Simulation summary

Crystal; System; Functional; Remark; Segregation energy relative to the equivalent site in bulk Al3Sc (negative if bound), most stable site [eV]
W substituting for Sc at the Σ5 (310)[001] symmetric tilt grain boundary in L12 Al3Sc; 0.95 solute atoms per nm²; PBEsol; not checked against measurements; -0.74